Simulation summary

Crystal	Case	Functional	Remark	Result
amorphous HfO2 with 6.7 OH per nm²	tetrakis(dimethylamido)hafnium adsorbed on a full inhibitor layer of butanoic acid (bound by nPrCOOH + OH* → C4H7O2* + H2O; 5.0 per nm²), 1.19 nm² cell, gas at 10 Pa	transition-state theory on rev-vdW-DF2//r2SCAN+rVV10	not checked against measurements; one patch of a glass that a learned potential made; with estimated vibrations	log10(equilibrium coverage) of the molecularly adsorbed species at 250 °C, as a fraction of sites and with reactions neglected -10.1
α-cristobalite SiO2(101) with 4.9 Si-H per nm²	RuO4 adsorbed, 1.63 nm² cell, gas at 10 Pa	transition-state theory on ωB97M-V//r2SCAN+rVV10	not checked against measurements; a lower, reacted state exists	log10(equilibrium coverage) of the molecularly adsorbed species at 250 °C, as a fraction of sites and with reactions neglected -8.7
NH$_{2}$/OH/NH-terminated amorphous Si$_{2}$N$_{2}$O (1.7, 3.4 and 3.4 groups/nm², respectively)	(1-ethyl-1,4-cyclohexadiene)(ethylbenzene)ruthenium adsorbed, A = 1.18 nm², P = 10 Pa	transition-state theory on HSE06-D3(BJ)//r2SCAN+rVV10	not checked against measurements; one patch of a glass that a learned potential made; the slab has a lower form	log10(equilibrium coverage) of the molecularly adsorbed species at 250 °C, as a fraction of sites and with reactions neglected -4.8
bare W(110) surface	(cyclopentadienyl)tris(dimethylamido)hafnium adsorbed on a full inhibitor layer of 1-octanethiol (bound by OctSH → C8H17S* + ½ H2; 6.1 per nm²), less one molecule per cell,, A = 1.48 nm², P = 10 Pa	transition-state theory on rev-vdW-DF2//r2SCAN+rVV10	not checked against measurements; with estimated vibrations	log10(equilibrium coverage) of the molecularly adsorbed species at 250 °C, as a fraction of sites and with reactions neglected -10.9
bare Mo(110) surface	MoCl5 adsorbed on a full inhibitor layer of hexanethiol (bound by HexSH → C6H13S* + ½ H2; 5.9 per nm²), A = 1.54 nm², P = 10 Pa	transition-state theory on optB88-vdW//r2SCAN+rVV10	not checked against measurements; each molecule is taken to wait as the bound ion; the adsorbed precursor is ionized, so this holds only at about one per cell; with estimated vibrations	log10(equilibrium coverage) of the molecularly adsorbed species at 400 °C, as a fraction of sites and with reactions neglected -3.8
bare Cu(110) surface	tricarbonyl(trimethylenemethane)ruthenium adsorbed on a full inhibitor layer of (dimethylamino)trimethylsilane (bound by SiMe3(NMe2) → SiC5H14N* + ½ H2; 1.9 per nm²), A = 1.08 nm², P = 10 Pa	transition-state theory on optB88-vdW//r2SCAN+rVV10	not checked against measurements; with estimated vibrations	log10(equilibrium coverage) of the molecularly adsorbed species at 250 °C, as a fraction of sites and with reactions neglected -6.6
disordered RuO2 layer on Ru(0001), with 3.8 OH per nm² (a model of ruthenium's native oxide)	H2O adsorbed on a full inhibitor layer of (dimethylamino)trimethylsilane (bound by SiMe3(NMe2) + H* → SiC3H9* + C2H7N; 2.5 per nm²), 1.57 nm² cell, gas at 10 Pa	transition-state theory on optB88-vdW//r2SCAN+rVV10	r2SCAN+rVV10 missed its lab check on layers' densities and losses; its electronic state is in doubt; one patch of a glass that a learned potential made	log10(equilibrium coverage) of the molecularly adsorbed species at 250 °C, as a fraction of sites and with reactions neglected -5.7
wurtzite-type CoO(0001) surface with a bridging OH coverage of 5.7 nm⁻² (model of the native oxide of Co)	bis(cyclopentadienyl)dimethylhafnium adsorbed, A = 1.40 nm², P = 10 Pa	transition-state theory on HSE06-D3(BJ)//r2SCAN+rVV10	not checked against measurements	log10(equilibrium coverage) of the molecularly adsorbed species at 250 °C, as a fraction of sites and with reactions neglected -6.2
a-Al$_{2}$O$_{3}$ with an OH site density of 7.2 sites/nm²	WOCl4 adsorbed on a full inhibitor layer of aniline (bound by aniline + OH* → C6H6N* + H2O; 4.5 per nm²), A = 1.11 nm², P = 10 Pa	transition-state theory on HSE06-D3(BJ)//r2SCAN+rVV10	not checked against measurements; its electronic state is in doubt; one patch of a glass that a learned potential made; the slab has a lower form; with estimated vibrations	log10(equilibrium coverage) of the molecularly adsorbed species at 400 °C, as a fraction of sites and with reactions neglected -9.7
bare TiN(100)	bis(ethylcyclopentadienyl)ruthenium adsorbed on a full inhibitor layer of ethanethiol (bound by EtSH → C2H5S* + ½ H2; 5.0 per nm²), 1.78 nm² cell, gas at 10 Pa	transition-state theory on r2SCAN+rVV10	not checked against measurements; with estimated vibrations	log10(equilibrium coverage) of the molecularly adsorbed species at 250 °C, as a fraction of sites and with reactions neglected -9.0
clean C54-TiSi$_{2}$(001)	H2 adsorbed on a full inhibitor layer of trimethoxy(propyl)silane (bound by Si(nPr)(OMe)3 → SiC5H13O2* + CH3O*; 1.3 per nm²), A = 1.57 nm², P = 10 Pa	transition-state theory on optB88-vdW//r2SCAN+rVV10	r2SCAN+rVV10 missed its lab check on layers' densities and losses; the slab has a lower form	log10(equilibrium coverage) of the molecularly adsorbed species at 250 °C, as a fraction of sites and with reactions neglected -7.1
bare Ru(0001)	bis(acetylacetonato)dicarbonylruthenium adsorbed on a full inhibitor layer of bis(dimethylamino)dimethylsilane (bound by SiMe2(NMe2)2 → SiC6H17N2* + ½ H2; 1.9 per nm²), 1.57 nm² cell, gas at 10 Pa	transition-state theory on rev-vdW-DF2//r2SCAN+rVV10	not checked against measurements; with estimated vibrations	log10(equilibrium coverage) of the molecularly adsorbed species at 250 °C, as a fraction of sites and with reactions neglected -9.7
rutile SnO$_{2}$(110) with 4.7 nm⁻² terminal OH and 4.7 nm⁻² bridging OH	tetrakis(dimethylamido)hafnium adsorbed on a full inhibitor layer of (dimethylamino)trimethylsilane (bound by SiMe3(NMe2) + H* → SiC3H9* + C2H7N; 2.3 per nm²), A = 1.29 nm², P = 10 Pa	transition-state theory on optB88-vdW//r2SCAN+rVV10	not checked against measurements; sensitive to the slab's thickness; with estimated vibrations	log10(equilibrium coverage) of the molecularly adsorbed species at 250 °C, as a fraction of sites and with reactions neglected -8.0
amorphous MoO$_{3}$ with 4.1 OH/nm² (model of the native oxide on Mo)	MoCl5 adsorbed on a full inhibitor layer of pyridine (bound by pyridine → C5H4N* + H*; 2.0 per nm²), A = 1.46 nm², P = 10 Pa	transition-state theory on r2SCAN+rVV10	not checked against measurements; its electronic state is in doubt; one patch of a glass that a learned potential made; with estimated vibrations	log10(equilibrium coverage) of the molecularly adsorbed species at 400 °C, as a fraction of sites and with reactions neglected 0.0
Si(110) covered by a monolayer of hydrogen (one atom bound to each uppermost Si)	Ge2H6 adsorbed, A = 1.25 nm², P = 10 Pa	transition-state theory on ωB97M-V//r2SCAN+rVV10	not checked against measurements	log10(equilibrium coverage) of the molecularly adsorbed species at 250 °C, as a fraction of sites and with reactions neglected -9.0
OH-functionalized 4H-SiC(0001) with one group on each top-layer Si atom	methoxo(methyl)bis(methylcyclopentadienyl)hafnium adsorbed, A = 0.98 nm², P = 10 Pa	transition-state theory on r2SCAN+rVV10	not checked against measurements; on the hexagonally stacked one of this polytype's two terraces	log10(equilibrium coverage) of the molecularly adsorbed species at 250 °C, as a fraction of sites and with reactions neglected -7.7
H/Si$_{0.5}$Ge$_{0.5}$(100)-(2×1) (two H per dimer, one on each atom)	tetrakis(ethylmethylamido)hafnium adsorbed, A = 1.22 nm², P = 10 Pa	transition-state theory on HSE06-D3(BJ)//r2SCAN+rVV10	not checked against measurements; crowded by its periodic images; one random arrangement of the alloy	log10(equilibrium coverage) of the molecularly adsorbed species at 250 °C, as a fraction of sites and with reactions neglected -6.4
amorphous WO3 with 4.1 OH per nm² (a model of tungsten's native oxide)	MoCl5 adsorbed on a full inhibitor layer of ethanol (bound by EtOH + OH* → C2H5O* + H2O; 3.4 per nm²), less one molecule per cell,, 1.46 nm² cell, gas at 10 Pa	transition-state theory on rev-vdW-DF2//r2SCAN+rVV10	not checked against measurements; one patch of a glass that a learned potential made; with estimated vibrations	log10(equilibrium coverage) of the molecularly adsorbed species at 400 °C, as a fraction of sites and with reactions neglected -7.6
AlN(0001), with NH2 on three in four of the top Al atoms and NH3 on the rest, carrying the product of Mo(C6H6)2 → Mo(C6H6)* + C6H6	H2 adsorbed, A = 1.00 nm², P = 10 Pa	transition-state theory on optB88-vdW//r2SCAN+rVV10	not checked against measurements; the polar slab has an unscreened field; the precursor's own reaction is doubtful	log10(equilibrium coverage) of the molecularly adsorbed species at 250 °C, as a fraction of sites and with reactions neglected -6.1
amorphous Si3N4 with 4.3 NH2 and 4.3 NH per nm²	tetrakis(dimethylamido)hafnium adsorbed on a full inhibitor layer of 1,2-ethanedithiol (bound by ethanedithiol + NH2* → C2H5S2* + NH3; 3.4 per nm²), 1.16 nm² cell, gas at 10 Pa	transition-state theory on rev-vdW-DF2//r2SCAN+rVV10	not checked against measurements; one patch of a glass that a learned potential made; the reference layer relaxed to a lower form; the slab has a lower form; with estimated vibrations	log10(equilibrium coverage) of the molecularly adsorbed species at 250 °C, as a fraction of sites and with reactions neglected -9.3
bare NiSi(010), in the setting Pnma, whose b is the shortest axis	MoO2Cl2 adsorbed on a full inhibitor layer of aniline (bound by aniline → C6H6N* + H*; 2.7 per nm²), less one molecule per cell,, 1.13 nm² cell, gas at 10 Pa	transition-state theory on rev-vdW-DF2//r2SCAN+rVV10	not checked against measurements; the slab has a lower form; with estimated vibrations	log10(equilibrium coverage) of the molecularly adsorbed species at 400 °C, as a fraction of sites and with reactions neglected 0.0
H-passivated Ge(100)-2×1 with each dimer atom bonded to one H	SiCl4 adsorbed, A = 1.28 nm², P = 10 Pa	transition-state theory on HSE06-D3(BJ)//r2SCAN+rVV10	not checked against measurements	log10(equilibrium coverage) of the molecularly adsorbed species at 250 °C, as a fraction of sites and with reactions neglected -7.6
bare Co(0001) surface	MoCl5 adsorbed on a full inhibitor layer of butanethiol (bound by BuSH → C4H9S* + ½ H2; 6.1 per nm²), A = 1.47 nm², P = 10 Pa	transition-state theory on optB88-vdW//r2SCAN+rVV10	not checked against measurements; the adsorbed precursor is ionized, so this holds only at about one per cell; with estimated vibrations	log10(equilibrium coverage) of the molecularly adsorbed species at 400 °C, as a fraction of sites and with reactions neglected -4.9